O vacancy with 2 added H atoms near the amorphous HfO2/amorphous In2O3 interface, 2.0 Å into the amorphous HfO2 from interface 1; r²SCAN (remark: one site in one model; includes a wider rearrangement of the stack; a lower structure may be missing; the passivant doesn't stay bonded at the defect; binding against interstitial H probably comes from the glass's unlike sites, not an attraction; not checked against measurements); binding energy (positive if bound) relative to 2 separate atoms of interstitial H 5.4 Å into the amorphous HfO2, Fermi level at mid-gap of amorphous In2O3 0.59 eV